Computed values

## TaAl3 [I4/mmm], D0₂₂ lattice under equibiaxial tension in (110), out-of-plane stress relaxed
PBEsol results
true stress averaged over the two in-plane directions at ε_biax = 0.8%: 2.69 GPa
true stress averaged over the two in-plane directions at ε_biax = 2%: 6.35 GPa
true stress averaged over the two in-plane directions at ε_biax = 4%: 11.5 GPa
true stress averaged over the two in-plane directions at ε_biax = 6%: 15.6 GPa
true stress averaged over the two in-plane directions at ε_biax = 8%: 18.8 GPa
true stress averaged over the two in-plane directions at ε_biax = 10%: 21.1 GPa